First-principles data

With DFT-r2SCAN, we obtain for O_i point defect near the interface of a-HfO2 on a-In2O3 (3.1 Å from interface 1 in a-HfO2, bonded to 3 Hf for q = 0 and to 3 Hf for q = -2) (remark: one site in one model; a metastable level in HSE06; includes a wider rearrangement of the stack; the defect moves or rebonds away from this site; not converged with the cell's size; its depth differs with its charge; the same calculation in HSE06 missed its lab check) a (-1/-2) charge transition level above the a-In2O3 VBM of 0.13 eV.